{"compound": "tetragonal rutile SnO₂", "system": "Sc_Sn defect, charge -1, atom: Sn with 6 O at 2.04 to 2.08 Å, 3.2 Å from the defect", "method": "r2SCAN ΔSCF", "remark": "such values missed their lab check, which had only other elements", "Sn 3d core-level shift relative to the perfect crystal [eV]": -0.49, "initial-state component of the tin 3d XPS chemical shift, referenced to the defect-free host [eV]": -0.49, "final-state contribution to the Sn 3d core-level shift relative to the perfect crystal [eV]": 0.00}
{"compound": "diamond cubic Si", "space_group": "Fd3̄m, #227", "system": "Naᵢ–Sn_Si complex, charge +1, atom: Sn with 4 Si at 2.52 to 2.62 Å and 1 Na at 2.83 Å, part of the defect", "method": "HSE06 ΔSCF on r2SCAN geometries", "remark": "such values missed their lab check, which had only other elements; one k-point can split like atoms by about 0.3 eV", "Sn 3d core-level binding energy shift relative to substitutional Sn on the Si site in charge state 0 [eV]": 0.40}